Computed values

formula, symmetry, system, functional, remark, result
Sr2PbTiO6, P2_1/c, -, r2SCAN meta-GGA, -, shear modulus 77 GPa; Young's modulus 198 GPa
Zr6CuSn2, P-62m, compare: mixture, BEEF-vdW, -, formation energy in BEEF-vdW -0.332 eV per atom; spread of the formation energy over BEEF-vdW's ensemble 0.087 eV per atom; spread of the energy above the mixture of its competing phases 19 meV per atom; share of the ensemble in which it lies below the mixture of its competing phases 7 %
P212121 Ag2GeO3(011) on P42/mnm MnF2(100), -, -, r2SCAN+rVV10, -, work of separation 0.771 J/m²; shortest distance across 2.07 Å; interface dipole -0.309 eV
MoSSe on PtS2, -, -, r2SCAN+rVV10 with HSE06 band edges, this method failed a lab check: barrier for holes, hole barrier from the lower sheet into the upper -1.24 eV
cubic NaF (100) grown on cubic BN (100), -, -, r2SCAN+rVV10 with HSE06 band edges, -, valence offset (film less substrate) -4.67 eV; conduction offset (film less substrate) -1.63 eV
"cubic Ar (100)/cubic Lu2O3 (100) junction, coincidence cell 2", -, -, r2SCAN+rVV10, -, work of separation 0.283 J/m²; shortest distance across 2.95 Å; interface dipole -0.399 eV
tetragonal Bi2O2Se (101)/rhombohedral SbI3 (0001) junction, -, -, r2SCAN+rVV10, -, work of separation 0.242 J/m²; shortest distance across 3.39 Å; interface dipole 0.00498 eV
Ir(001) on Zr-ended SrZrO3(010) (orthorhombic perovskite structure), -, -, r2SCAN+rVV10 with HSE06 band edges, -, electron barrier 2.75 eV
tetragonal In (001)/tetragonal LaOBr (001) stack, -, -, r2SCAN+rVV10 with HSE06 band edges, this method failed a lab check: a barrier's change between two metals on one substrate, electron barrier 1.21 eV; hole barrier 3.81 eV
Fm-3m CaO(100) on F-43m BAs(100), -, -, r2SCAN+rVV10 with HSE06 band edges, -, valence offset (film less substrate) -3.42 eV; conduction offset (film less substrate) 0.136 eV
trigonal MgCl2 (0001)/orthorhombic Ca2Sn (001) junction, -, -, r2SCAN+rVV10, -, work of separation 0.166 J/m²; shortest distance across 3.20 Å; interface dipole -0.708 eV
WSSe/MoSe2 van der Waals heterostructure, -, -, HSE06 with r2SCAN's spin-orbit shift, -, calculated lower sheet's gap 1.79 eV; calculated upper sheet's gap 1.90 eV
monolayer TiS3 on ZrN(100), -, -, r2SCAN+rVV10 with HSE06 band edges, "the sheet didn't stay whole; this method failed a lab check: a barrier's change between two contacts, against spectra", electron barrier 0.134 eV; hole barrier 0.982 eV
F-43m InAs(111)A on R-3m Sb2Te3(0001), -, -, r2SCAN+rVV10 with HSE06 band edges, -, valence offset (film less substrate) 0.434 eV; conduction offset (film less substrate) 0.513 eV
"β-Al0.5Ga1.5O3/β-Al1.25Ga0.75O3 interface, coherently strained to (010)-oriented β-Ga2O3", -, -, a dielectric-dependent hybrid with spin–orbit coupling, this method failed a lab check: barrier for holes, hole barrier from the first layer into the second 0.132 eV
"cubic Al (110)/cubic In2O3 (110) junction, coincidence cell 2", -, -, r2SCAN+rVV10, -, shortest distance across 1.75 Å; interface dipole 0.211 eV
Ti2WIn, Fm-3m, -, r2SCAN meta-GGA, -, magnetic moment 0.00 μB per atom
"cubic ZnS (110) grown on tetragonal SnO2 (110), coincidence cell 2", -, -, r2SCAN+rVV10 with HSE06 band edges, -, valence offset (film less substrate) 1.36 eV; conduction offset (film less substrate) 1.91 eV
β-Al1.5In0.5O3/β-Al1.5Ga0.5O3 on β-Al0.5Ga1.5O3(−201), -, -, a dielectric-dependent hybrid with spin–orbit coupling, this method failed a lab check: barrier for holes, hole barrier from the first layer into the second 0.408 eV
rhombohedral Al2O3 (01-12)/tetragonal MgTa2O6 (101) junction, -, -, r2SCAN+rVV10, -, work of separation 1.65 J/m²; shortest distance across 1.77 Å; interface dipole -1.30 eV
orthorhombic TaNi3 (001)/cubic K2Te (111) junction, -, -, r2SCAN+rVV10, this method failed a lab check: work of separation, work of separation 0.836 J/m²
P42/mnm SnO2(100) on Pmc21 ScAlN2(010) [wurtzite (10-10)], -, -, r2SCAN+rVV10, -, work of separation 3.08 J/m²; shortest distance across 2.16 Å; interface dipole 3.20 eV
trigonal MgBr2 (0001)/rhombohedral Bi2GeTe4 (0001) junction, -, -, r2SCAN+rVV10, -, work of separation 0.184 J/m²; shortest distance across 3.77 Å; interface dipole -0.0703 eV
Zn2Mn3Cr4SbS8, P31m, (10-12) surface plane, r2SCAN meta-GGA, -, surface energy 0.60 J/m²